Simulation summary

Within DFT (r2SCAN), In4SiS3 [Pmmm, No. 47] is found to have a V/N of 22.0 A^3/atom. AgCuGeS3 [Cm, No. 8] ((001)-plane biaxial strain: -0.75%) was studied in DFT (r2SCAN), where its V/N equals 20.2 A^3/atom.